| Formula | Symmetry | Case | Method | Remark | Substitutional energy [eV] |
|---|---|---|---|---|---|
| Mg<sub>2</sub>C<sub>3</sub> | C2/m | Cd on the Mg site, 1 in every 24 substituted | LDA | doubtful: it includes the strain energy of another functional's geometry | 2.26 |